First-principles data

formula & case & theory & remark & QCC C_Q for In-115 [MHz] & EFG asymmetry parameter η \\
\hline
amorphous InGaZnO4 & In atom (bonded to 5 O; to 6 O without the defect; 2.57 Å from the defect) at an O vacancy (charge 0; the missing O was bonded to 3 In and 1 Ga; nearest metals Ga at 1.8 Å, In at 2.0 Å, In at 2.3 Å, In at 2.6 Å and Ga at 3.6 Å) & r2SCAN & such values missed their lab check, which had only other elements; a learned potential made the glass; it may ionize in a larger cell; the sign means little, as η is near 1 & -177 & 0.94 \\